First-principles data

Within MVS, a two-dimensional crystal of LiH₂N [C2/c, #15] (number of layers: 1) is found to have a mean electron mass of 0.72 m_e. Within DFT (r2SCAN), vanadium incorporated on the Mg sublattice in monoclinic MgWO₄ (sublattice concentration 1/4) is found to have a net spin moment of the cell of 3 μB and a largest spin moment on one atom of 2.368 μB. Within HSEsol, the (1 0 0) KAgSe surface [P4/nmm, #129] (13.3 Å thin film) is found to have an ionization energy of 4.13 eV. Zn substituting for Cu in a sheet of CuC4N2H4Cl2 (1 in 4) was studied in hybrid DFT (HSE06), where its ionization energy equals 6.93 eV. the (1 1 0) Heusler ZrNi₂Ga surface (8.5 Å thin film) was studied in DFT (r2SCAN), where its density of states within about 0.2 eV of the Fermi level equals 0.560 states/eV per atom. the (1 0 1) Sc₅Cu₄Al surface [P4/mmm, #123] (12.6 Å thin film) was studied in DFT (r2SCAN), where its work function equals 3.60 eV. CdInSbSe [R3m] was studied in hybrid DFT (HSE06), where its calculated smallest direct gap equals 0.405 eV and its hole mass (harmonic mean over directions) equals 0.105 m_e. Zr₃Au [P4/mmm, #123] was studied in DFT (r2SCAN), where its lattice constant a equals 3.241 Å and its lattice constant c equals 8.210 Å. Within DFT (PBEsol), a neutral Sc-on-Mo antisite in Sc2MoO6 [P42/mnm] (36-atom cell) (remark: doubtful: the moment doesn't fit the electron count, so bands are partly filled on this k-mesh) is found to have a net spin moment of the cell of 2.184 μB and a largest spin moment on one atom of 0.287 μB. Within SevenNet-l3i5+D3(BJ) (machine-learned potential), BaPb₃O₄ [Pm, #6] is found to have a volume of 19.8 Å³/atom. Within AM05, a neutral N interstitial in Ta2Nb2VN5 [P-6m2] (40-atom cell, from the pure elements) (remark: doubtful: it includes the strain energy of another functional's geometry) is found to have a defect formation energy of 3.43 eV. Within r2SCAN+D3(BJ), Cd4HgSe2Te3 [R3m] is found to have a mean electron mass of 0.05 m_e. GaAl4P2As3 [R3m] was studied in hybrid DFT (HSE06), where its calculated widest gap near the Fermi level equals 1.927 eV and its calculated gap between filled and empty levels equals 1.927 eV. Pb incorporated on the Ag sublattice in Mg₁₃Ag₂ [P-1, #2] (sublattice concentration 1/6) was studied in DFT (PBEsol) (remark: doubtful: it relaxed to a cell whose proportions differ from the given one's by over 8%), where its density of states within about 0.4 eV of the Fermi level equals 0.386 states/eV per atom. Within PET-MAD-S 1.6+D3(BJ) (machine-learned potential), a two-dimensional crystal of ThSe₂Cl₂ [C2/m, #12] (number of layers: 1) is found to have a cleavage energy of 0.24 J/m2. Within SevenNet-0 (machine-learned potential), BaPd4B [Pnma] is found to have an energy of formation of -0.54 eV/atom.